Computed values

Crystal  Space group  Case  Functional  Remark  Principal value of A(²⁵Mg) with the lowest magnitude [MHz]  ²⁵Mg A-tensor eigenvalue ranked second by absolute value [MHz]  Principal value of A(²⁵Mg) with the greatest magnitude [MHz]
h-BN  P63/mmc  pair made of a C-for-N substitution and a Mg-for-B substitution, at the measured lattice, charge +1, spin 1/2, about Cs symmetry, nucleus: Mg with 3 N at 2.01 to 2.10 Å and 1 C at 2.10 Å, part of the defect, 2.01 Å from the atom with the most spin  HSE06  the isotropic part lacks core polarization  5.45  6.76  7.59
MgO  Fm-3m  Na on Mg's site next to Na on Mg's site, charge 0, spin 1, about D2h symmetry, nucleus: Mg with 6 O at 2.07 to 2.20 Å, 4.5 Å from the atom with the most spin, mean of 4 alike  HSE06  HSE06, which gave the structure, may spread the hole too far; the isotropic part lacks core polarization  0.36  0.67  0.69